First-principles data

When B2O6ScTi (P21/c) is calculated with hybrid DFT (HSE06), the calculated direct gap E_g^dir is 3.12 eV, the ρ is 3.60 g/cc and the formation energy with respect to competing phases is -10 meV per atom.

We ran vdW-DF-cx on LuSe2 (Immm) and found that its cell volume per atom is 23 A^3/atom.